Simulation summary

CaIrPd [Imma] was studied in PET-OMat-S (machine-learned potential), where its bulk modulus equals 126 GPa.
the zirconium manganese rhodium germanide ZrMnRhGe [F-43m, #216] (on the lattice of TiMnRhGe) was studied in r2SCAN, where its bulk modulus equals 316 GPa.
the molybdenum titanium tin sulfide MoTi2SnS8 [P3m1, #156] was studied in rVV10, where its bulk modulus equals 42 GPa.
Within SevenNet-0 (machine-learned potential), TaMoRu3Co3 intermetallic [P-4m2, #115] is found to have a bulk modulus of 217 GPa.
TiCoNiAl intermetallic [P4_222, #93] was studied in PBEsol, where its bulk modulus equals 184 GPa.
Within r2SCAN, In4Ga2P3As3 [P3m1] is found to have a bulk modulus of 67 GPa.
In the lab, MoSe2 (P63/mmc) shows a bulk modulus of 45.7 GPa. Within rVV10, MoSe2 [C2/m] is found to have a bulk modulus of 49 GPa.
the barium lead hafnium oxide BaPbHf2O6 [Pmm2, #25] was studied in PBEsol, where its bulk modulus equals 161 GPa.
Ga2PSb [P3m1, #156] was studied in r2SCAN, where its bulk modulus equals 65 GPa.
AsSeF [P6_3mc, #186] was studied in PBEsol, where its bulk modulus equals 28 GPa.
Within MACE-MPA-0 (machine-learned potential), the lutetium tungsten nitride LuWN3 [C2/m, #12] (remark: doubtful: it relaxed to a cell whose proportions differ from the given one's by over 8%) is found to have a bulk modulus of 141 GPa.
Ti3CoBi intermetallic [P2_1/m, #11] was studied in PET-OMat-S (machine-learned potential), where its bulk modulus equals 89 GPa.
Co4Pd intermetallic [R-3m, #166] was studied in EAM (force field), where its bulk modulus equals 178 GPa.
Sc4NiPd2Zn intermetallic [R-3m, #166] was studied in MACE-MPA-0 (machine-learned potential), where its bulk modulus equals 89 GPa.
In experiments on ZnTe (zincblende, F-43m), the bulk modulus is 52.8 GPa (low-temperature limit). the zinc telluride ZnTe [R3m, #160] was studied in r2SCAN, where its bulk modulus equals 50 GPa.
Within PBEsol, MnCo2Tl3 intermetallic [P4/mmm, #123] is found to have a bulk modulus of 93 GPa.